Calculated properties

Pt-Au compound PtAu4 (I4/m), neutral platinum interstitial (Pt_i), simulation box of 30 atoms
functional: r2SCAN+rVV10
electronic density of states near the Fermi level (within about 0.4 eV): 0.376 states/eV per atom